Calculated properties

1. stannite Cu2HgSnSe4 (I-42m, No. 121), Ta replacing Sn, 1/4 substitution: DFT-PBEsol (remark: doubtful) net spin moment of the cell 0.477 μB, largest spin moment on one atom 0.162 μB